Simulation summary

compound  symmetry  case  method  remark  specific surface energy [J m⁻²]
CuZn₂Au₃Si₂Te₈(111) slab  P2, #3  -  DFT (r2SCAN)  -  0.18
Ga₄Al₆BiSb₇As₂(1̄23) slab  P1, #1  -  DFT (r2SCAN)  -  0.62
CeZr2GeO8  I-42m  (001) surface  DFT (r2SCAN)  -  1.10
inverse trirutile Cr2WO6  P42/mnm  (100) surface  r²SCAN+U  -  1.55
MoTc2Si  P4/mmm  (103) surface  DFT-PBEsol  -  2.57
AgGaAlP₅(001) slab  I4̄, #82  -  DFT (r2SCAN)  may be polar  0.74
Cs₄Tl₂Ti₂O₇(001) slab  P2₁/c, #14  -  DFT (r2SCAN)  -  0.25
TlAuS2  I-42d  (116) surface  r²SCAN+rVV10  perhaps lowered by a distortion  0.30
Lu₃O₄F(310) slab  C2/c, #15  -  DFT (r2SCAN)  perhaps lowered by a distortion  0.84
Cu₆Zn₆Al(100) slab  Fmm2, #42  -  DFT (r2SCAN)  -  1.39
Pr3Th4N7  R3  (02-21) surface  DFT (r2SCAN)  -  1.31
CuGaGe2P4  I-42m  (100) surface  DFT (r2SCAN)  -  1.04